First-principles data

Q: What does r²SCAN+rVV10 give for RbAgHg2I6 [P1]?
A: The net moment is 0.00 μB/atom.

Q: What does DFT (PBE) give for MnTi2O5 [Cmcm]?
A: The net moment is 0.00 μB/atom.

Q: What does r2SCAN meta-GGA give for LiAlSi2O6 [C222]?
A: The net moment is 0.00 μB/atom.

Q: What does vdW-DF3-opt2 give for Bi2AuS3Cl [Cm]?
A: The volume is 29.4 Å³/atom.

Task: estimate the DFT (PBE) result for AuO(IO3) [P21/m] (nonmagnetic calculation).
Answer: volume 17.0 Å³/atom

Q: What does r²SCAN+rVV10 give for CsSrI3 [Pnma]?
A: The net moment is 0.00 μB/atom.

Q: What does r2SCAN meta-GGA give for BaPtBiF [P4/nmm]?
A: The net moment is 0.00 μB/atom.

Task: estimate the r²SCAN+rVV10 result for BeHPO4·5H2O [P1].
Answer: energy above competing phases 13 meV/atom

Q: What does r2SCAN meta-GGA give for LaMgAlTe4 [I222]?
A: The net moment is 0.00 μB/atom.

Q: What does HSE06 hybrid DFT give for CsCuF3 [C2/c]?
A: The energy of formation is -2.28 eV/atom.

Task: estimate the r²SCAN+U result for Li2VO2(AsO4) [Pna21].
Answer: density 3.65 g/cm³ and energy above competing phases 13 meV/atom

Q: What does r2SCAN meta-GGA give for Ca2Cu2In [P4/mbm]?
A: The volume is 22.3 Å³/atom.

Q: What does r²SCAN+U give for Co(SO4)F [C2/c]?
A: The net moment is 0.00 μB/atom.

Q: What does HSE06 hybrid DFT give for KTlPb [P63/mmc]?
A: The calculated band gap is 0.00 eV.

Q: What does r2SCAN meta-GGA give for PmHg7 [Fm-3m]?
A: The volume is 25.6 Å³/atom.

Q: What does r²SCAN with spin-orbit coupling give for AgCd2InSe4 [I-4]?
A: The valley splitting of the valence edge in r2SCAN is 0.000 meV.

Task: estimate the r²SCAN+D4 result for P2BrCl7 [P21].
Answer: energy above competing phases 48 meV/atom

Task: estimate the DD-r²SCANH with spin-orbit coupling result for CsLuS2 [R-3m].
Answer: calculated band gap 3.64 eV

Q: What does HSE06 hybrid DFT give for MgSO4 [I-42m]?
A: The calculated least direct gap is 7.88 eV and the density is 2.81 g/cm³.
When MgSO4 (orthorhombic) is measured, the density is 2.908 g/cm³ (calculated crystallographic density).

Task: estimate the r²SCAN+rVV10 result for CaTh2Br6 [C2/m].
Answer: net moment 0.00 μB/atom

Q: What does DFT (PBE) give for Mn2TeO6 [P-31c]?
A: The volume is 11.3 Å³/atom.

Task: estimate the r2SCAN meta-GGA result for LiPd4Zn3 [P4/mmm] (no spin).
Answer: energy of formation -0.57 eV/atom

Task: estimate the r²SCAN+rVV10 result for NaPbLaF6 [P3].
Answer: net moment 0.00 μB/atom

Task: estimate the r²SCAN+D4 result for S18Cl2 [C2].
Answer: volume 27.8 Å³/atom